harmonic transition-state theory on rev-vdW-DF2 gives the reaction Mo(CH3NCH2)* → Mo* + CH3NCH2* on Mo(321) (remark: this method missed its lab check on barriers; an earlier saddle may be higher) a log10 k_f(200 °C) in s⁻¹ of 10.0, a log10 k_f(300 °C) in s⁻¹ of 10.5, a log10 k_f(400 °C) in s⁻¹ of 10.8 and a log10 of the reverse rate constant in s⁻¹ at 300 °C, per site at unit coverages of 10.5.

harmonic transition-state theory on rev-vdW-DF2 predicts that Ru(tmm)(CO)₃* → Ru(CO)₃* + tmm* on the Ru(0001) surface (tmm: trimethylenemethane) (remark: this method missed its lab check on barriers; DFT didn't follow the whole path) has a log10 k_f(200 °C) in s⁻¹ of 8.4, a log10 k_f(300 °C) in s⁻¹ of 9.1, a log10 k_f(400 °C) in s⁻¹ of 9.6, a log10 of the reverse rate constant in s⁻¹ at 300 °C, per site at unit coverages of -0.4 and a base-10 logarithm of the reactive sticking coefficient at 300 °C of 0.0.